{"formula": "monoclinic ordered Hf₀.₃₇₅Zr₀.₃₇₅Ti₀.₂₅N", "sg": "No. 8", "case": "neutral N vacancy defect (next to 2 Ti and 4 Zr), 48-site supercell, all Δμ = 0 relative to the elemental phases", "xc": "r²SCAN+SOC", "defect formation energy [eV]": 3.35}
{"formula": "Ga₅InTeSe₅", "case": "neutral Ga vacancy defect (site 4 of 5) in a sheet, 36-site supercell, all Δμ = 0 relative to the elemental phases", "xc": "r²SCAN+rVV10", "defect formation energy [eV]": 3.27}
{"formula": "monoclinic ordered In₀.₆Ga₀.₄P₀.₄Sb₀.₆", "sg": "No. 8", "case": "neutral antisite Ga on the P sublattice (next to 4 In), 30-site supercell, all Δμ = 0 relative to the elemental phases", "xc": "DFT (PBEsol)", "defect formation energy [eV]": 1.54}
{"formula": "monoclinic Mo₃W₃TaN₇", "sg": "No. 8", "case": "neutral W vacancy defect (site 2 of 3), 42-site supercell, all Δμ = 0 relative to the elemental phases", "xc": "r²SCAN+D3(BJ)-ATM", "defect formation energy [eV]": -1.71}
{"formula": "In5GaTeSe5", "case": "neutral In vacancy (site 3 of 5) in a sheet, 36-atom cell, from the pure elements", "xc": "PET-OMAD-S (machine-learned potential)", "defect formation energy [eV]": 1.49}
{"formula": "tetragonal Cu₂Ge", "sg": "No. 129", "case": "neutral Cu vacancy defect (12-fold site), supercell size: 24 atoms, chemical potential limit: Cu-rich", "xc": "BEEF-vdW", "remark": "doubtful: it includes the strain energy of another functional's geometry", "defect formation energy [eV]": 0.39}
{"formula": "tetragonal Sn₂Zn₂Ca", "sg": "No. 129", "case": "neutral antisite Zn on the Sn sublattice (4-fold site), 30-site supercell, all Δμ = 0 relative to the elemental phases", "xc": "hybrid DFT (HSE06)", "remark": "doubtful: it includes the strain energy of another functional's geometry", "defect formation energy [eV]": -0.25}
{"formula": "tetragonal Pd₄HfCa₃", "sg": "No. 123", "case": "neutral C interstitial, 32-site supercell, all Δμ = 0 relative to the elemental phases", "xc": "DFT (r2SCAN)", "remark": "doubtful", "defect formation energy [eV]": 0.13}
{"formula": "Nb3TiC2Ge2", "sg": "P3m1", "case": "neutral Ti interstitial, 32-atom cell, from the pure elements", "xc": "vdW-DF3-opt2", "remark": "doubtful: it includes the strain energy of another functional's geometry", "defect formation energy [eV]": 1.79}
{"formula": "tetragonal SnGa₃Ir₄Ca₂", "sg": "No. 115", "case": "neutral antisite Ca on the Ga sublattice (4-fold site), 30-site supercell, all Δμ = 0 relative to the elemental phases", "xc": "AM05", "remark": "doubtful: it includes the strain energy of another functional's geometry", "defect formation energy [eV]": 0.64}
{"formula": "orthorhombic ordered Cd₀.₅Zn₀.₅O", "sg": "No. 65", "case": "neutral O vacancy defect (next to 2 Zn), 32-site supercell, all Δμ = 0 relative to the elemental phases", "xc": "hybrid DFT (HSE06)", "remark": "doubtful: it includes the strain energy of another functional's geometry", "defect formation energy [eV]": 3.23}
{"formula": "rhombohedral Al₆GaP₂As₅", "sg": "No. 160", "case": "neutral As vacancy defect (site 1 of 5), 42-site supercell, all Δμ = 0 relative to the elemental phases", "xc": "MACE-MPA-0 (machine-learned potential)", "defect formation energy [eV]": 2.87}